La2Pt2InSnGe2 (001) (space group Immm, No. 71) was studied in r²SCAN, where its ΔE_CH3* (r2SCAN) equals 0.65 eV. The (100) surface of CrMn2SnC (space group P4/mmm) was studied in r²SCAN, where its ΔE_CH3* (r2SCAN) equals 0.71 eV.